Simulation summary

We ran ωB97M-V//ωB97X-D3(BJ) on Br⁻ formation from gaseous GeCl2Br2 by electron-induced ion-pair dissociation, leaving GeCl2Br⁺ (remark: not checked against measurements) and found that its 0 K thermochemical threshold energy is 8.18 eV.
We ran PBE0-D3(BJ)//ωB97X-D3(BJ) on the gas-phase dissociative ionization e⁻ + ZnMe2(PMe3) → ZnMe2 + PMe3⁺ + 2 e⁻ (remark: not checked against measurements) and found that its 0 K thermochemical threshold energy is 7.92 eV.
We ran r2SCAN-D4//ωB97X-D3(BJ) on the gas-phase dissociative electron attachment e⁻ + AsH2(OSiMe3) → AsH2 + OSiMe3⁻ (remark: not checked against measurements) and found that its 0 K thermochemical threshold energy is 0.43 eV.
When SCl⁻ formation by electron attachment to gas-phase SCl2 with loss of a neutral chlorine atom is calculated with CCSD(T)//ωB97X-D3(BJ) (remark: not checked against measurements), the 0 K thermochemical threshold energy is 0.03 eV.